Computed values

Compound; Case; Theory; Result
adlayer of IrCp on Ir(211); 1.09 nm² surface supercell; rev-vdW-DF2; "WF at 0.9 per nm² 4.44 eV; average net Bader charge on each adsorbate at 0.9 nm^-2 0.30 e; WF at 1.8 per nm² 3.86 eV; average net Bader charge on each adsorbate at 1.8 nm^-2 0.22 e; WF at 2.7 per nm² 3.60 eV; average net Bader charge on each adsorbate at 2.7 nm^-2 0.13 e"
TS of the silylation RhCl(PF3)2(g) + Si2H6(g) → Rh(SiH3)(PF3)2(g) + SiH3Cl(g); step 2 of the 2-step path with 2S+1 = 1; ωB97X-D3(BJ); "r(Si–Cl) for the bond made in the reaction 2.19 Å; Mayer bond order for the silicon–chlorine bond established in the course of the reaction 0.79"